Simulation summary

formula & space group & case & functional & remark & result \\
\hline
CdPb & P-6m2 & (11-20) surface, 6.8 Å film & DFT (PBE) & doubtful & density of states within about 0.2 eV of the Fermi level 0.350 states/eV per atom \\
Si$_4$VW & Cmmm & (010) surface plane, 15.6 Å thick layer & DFT (r2SCAN) & - & density of states within about 0.2 eV of the Fermi level 0.500 states/eV per atom \\
tungsten (W) & - & (001) film, thickness ≈ 14 Å & DFT (PBEsol) & - & density of states within about 0.2 eV of the Fermi level 0.733 states/eV per atom \\
AuCuSn$_8$ & C222 & (010) surface plane, 17.4 Å thick layer & DFT (r2SCAN) & doubtful & density of states within about 0.2 eV of the Fermi level 0.453 states/eV per atom \\
Ag$_2$Sr & Imma & (110) surface plane, 10.1 Å thick layer & DFT (PBE) & - & density of states within about 0.2 eV of the Fermi level 0.448 states/eV per atom \\
CrN$_2$Ta & Cm & (010) surface plane, 4.1 Å thick layer & DFT (r2SCAN) & not the ground state & density of states within about 0.2 eV of the Fermi level 0.528 states/eV per atom; spin polarisation near the Fermi level 16.67 %; largest spin moment on one atom 2.245 μB \\
CrB-type zirconium monosilicide & - & (110) surface plane, 10.5 Å thick layer & DFT-LDA & - & density of states within about 0.2 eV of the Fermi level 0.710 states/eV per atom \\
B27 titanium monosilicide & - & - & DFT (PBEsol) & - & density of states within about 0.2 eV of the Fermi level 0.295 states/eV per atom \\
C$_3$Ta$_2$V & P-3m1 & (10-10) surface plane, 5.4 Å thick layer & DFT (PBE) & - & density of states within about 0.2 eV of the Fermi level 0.410 states/eV per atom \\
hcp lanthanum & P6$_3$/mmc & (10-10) surface plane, 9.5 Å thick layer & DFT (r2SCAN) & - & density of states within about 0.2 eV of the Fermi level 1.749 states/eV per atom \\
beta-iron monoboride & Pnma & (001) surface plane, 8.0 Å thick layer & DFT-LDA & - & density of states within about 0.2 eV of the Fermi level 0.758 states/eV per atom; spin polarisation near the Fermi level -48.66 %; largest spin moment on one atom 1.805 μB \\
Ti$_2$Zr & P-6m2 & (11-20) surface plane, 11.7 Å thick layer & DFT (r2SCAN) & - & density of states within about 0.2 eV of the Fermi level 1.404 states/eV per atom \\
AsBaPt & P2$_1$3 & (001) surface plane, 10.1 Å thick layer & BLYP & - & density of states within about 0.2 eV of the Fermi level 0.422 states/eV per atom \\
Ba$_2$CuO$_3$ & Immm & (010) surface plane, 4.1 Å thick layer & DFT (PBEsol) & - & density of states within about 0.2 eV of the Fermi level 0.767 states/eV per atom \\
tantalum(IV) sulfide (TaS$_2$) & R-3m & - & DFT-LDA & - & density of states within about 0.2 eV of the Fermi level 0.484 states/eV per atom; mean Fermi velocity 5.352 10⁵ m/s \\
Ge$_4$TiV & F222 & (110) surface plane, 8.5 Å thick layer & DFT (r2SCAN) & - & density of states within about 0.2 eV of the Fermi level 0.431 states/eV per atom; spin polarisation near the Fermi level 10.05 %; largest spin moment on one atom 1.783 μB \\
GeNi$_2$Si & P2$_1$/m & (010) surface plane, 5.1 Å thick layer & DFT (r2SCAN) & - & density of states within about 0.2 eV of the Fermi level 0.425 states/eV per atom \\
NbO$_4$W & I-4m2 & - & RPBE & - & density of states within about 0.2 eV of the Fermi level 0.245 states/eV per atom \\
Ge$_2$Na$_6$Zn & C2/m & (010) surface plane, 10.4 Å thick layer & vdW-DF & - & density of states within about 0.2 eV of the Fermi level 0.200 states/eV per atom \\
AgAl$_3$ & Pm-3m & (111) surface plane, 7.0 Å thick layer & PBE+D3 & - & density of states within about 0.2 eV of the Fermi level 0.372 states/eV per atom \\
L12 Pt$_3$Ti & Pm-3m & (111) surface plane, 13.5 Å thick layer & DFT (PBEsol) & - & density of states within about 0.2 eV of the Fermi level 0.412 states/eV per atom \\
L12 LaSn3 & Pm-3m & - & PW91 & doubtful & density of states within about 0.2 eV of the Fermi level 0.533 states/eV per atom; mean Fermi velocity 6.808 10⁵ m/s \\
RhAl & - & (110) film, about 8 Å thick & DFT (PBE) & - & density of states within about 0.2 eV of the Fermi level 0.423 states/eV per atom \\
AgAu$_5$ & C2/m & (100) surface plane, 14.3 Å thick layer & WC & - & density of states within about 0.2 eV of the Fermi level 0.294 states/eV per atom \\
WP2 & C2/m & (100) surface, 7.4 Å film & AM05 & - & density of states within about 0.2 eV of the Fermi level 0.495 states/eV per atom \\
SbVN2Cl2 & R3m & sheet, 2 layers & PBE+D3(BJ) & - & density of states within about 0.2 eV of the Fermi level 0.397 states/eV per atom; spin polarisation near the Fermi level 21.46 %; largest spin moment on one atom 0.408 μB \\
TaAsCl & R3m & - & rev-vdW-DF2 & - & density of states within about 0.2 eV of the Fermi level 0.547 states/eV per atom; mean Fermi velocity 3.594 10⁵ m/s \\
nickel (Ni) & - & (111) surface plane, 4.0 Å thick layer & WC & - & density of states within about 0.2 eV of the Fermi level 1.841 states/eV per atom; spin polarisation near the Fermi level -80.50 %; largest spin moment on one atom 0.751 μB \\
ferrous sulfide (FeS) & P4/nmm & sheet, 1-layer-thick film & DFT-LDA & - & density of states within about 0.2 eV of the Fermi level 0.515 states/eV per atom \\
Pt3Se4Te2 & C2/m & (100) surface, 13.4 Å film & DFT (PBEsol) & - & density of states within about 0.2 eV of the Fermi level 0.390 states/eV per atom \\
NiSi$_2$Ti & Pmn2$_1$ & (100) surface plane, 3.8 Å thick layer & DFT-LDA & - & density of states within about 0.2 eV of the Fermi level 0.594 states/eV per atom \\
AlSiSr & P-6m2 & (11-20) surface plane, 8.5 Å thick layer & r2SCAN+D4 & - & density of states within about 0.2 eV of the Fermi level 0.432 states/eV per atom \\